With DFT-PBEsol, we obtain for PtPdSi [P$\bar{4}$3m, cubic] (remark: doubtful: it includes the strain energy of another functional's geometry) an energy per atom referenced to the F$\bar{4}$3m atomic arrangement of 11.20 meV/atom.
Calculations on MgHg$_{3}$Zn$_{2}$O$_{6}$ [P3m1, trigonal] with r2SCAN+rVV10 yield a formation energy of -1.12 eV per atom.
Calculations on Hf$_{2}$ZrSSe$_{5}$ [P3m1, trigonal] with PBE+D3(BJ) yield a formation energy of -1.39 eV per atom.
Calculations on B2 MgSc (using the MgLu cell parameters) with DFT (LDA) yield an average nearest-neighbor distance of 3.131 Å and an average distance from the Sc site to its 8 nearest neighbors of 3.131 Å.
Calculations on TaAl [Cmmm, orthorhombic] with DFT-r2SCAN yield an atomic volume of 16.6 A^3/atom.
With GFN1-xTB (tight binding), we obtain for BN (boron nitride) [Fmm2, orthorhombic] ([100] axis strained uniaxially by -2.4%) a ΔE vs. the undeformed cell of 13.32 meV/atom and a uniaxial normal stress (compression negative) of -19.34 GPa.
Calculations on 4H-tin disulfide with GW (G0W0@PBE) yield a calculated lowest direct band-gap energy E$_{dir}$ of 2.234 eV. As measured, SnS2 (CdI2 type (C6), P-3m1) has a smallest direct gap of 2.88 eV (direct transition, optical absorption).
With DFT-PBEsol, we obtain for Ba$_{2}$FeMoSe$_{6}$ [I4/m, tetragonal] (at p = 6 GPa) (remark: doubtful) a volumetric strain of -8.695 %.